Simulation summary

Task: estimate the DFT-r2SCAN result for a neutral manganese vacancy (V_{Mn}) (site 1 of 2) in C14 NbMn2 (supercell size: 36 atoms).
Answer: mean outward relaxation of the nearest neighbours around the defect -0.084 Å and maximum host-atom displacement Δr_max 0.085 Å

Q: What does DFT-r2SCAN give for neutral indium on the strontium site (In_{Sr}) (site 1 of 2) in Sr3ScIn12 in P4/mmm (supercell size: 32 atoms)?
A: The mean outward relaxation of the nearest neighbours around the defect is -0.060 Å and the maximum host-atom displacement Δr_max is 0.126 Å.